Within r²SCAN+rVV10, the band of the bend of OH bonded to Al and Si (the higher in wavenumber of 2 such; one mode per cell) at the reacting site after the step O-SiMe3* + AlMe3 → O-AlMe2* + SiMe4 (earlier: SiMe3(NMe2) binds at O-H and loses NMe2 as HNMe2) on alpha-cristobalite SiO<sub>2</sub> (101) surface carrying 4.9 × 10¹⁴ single silanols/cm² (cell area 1.6 nm²) (remark: such values missed their lab check in r2SCAN+rVV10; the product may have lower forms) is found to have a harmonic wavenumber of 1172 cm⁻¹.
Within PBEsol, the band of the skeletal bend at SiH2 bonded to N and O (mixed with the skeletal bend at C bonded to three C and N; rock of CH3 bonded to C; one mode per cell) at the reacting site before the step O-SiH2(NHtBu)* + H2O → O-SiH2(OH)* + tBuNH2 (earlier: SiH2(NHtBu)2 binds at O-H and loses NHtBu as tBuNH2) on a-InGaZnO<sub>4</sub> (6.9 OH/nm²) (cell area 1.2 nm²) (remark: such values missed their lab check in r2SCAN+rVV10; one small patch, and a learned potential made the glass) is found to have a harmonic wavenumber of 496 cm⁻¹.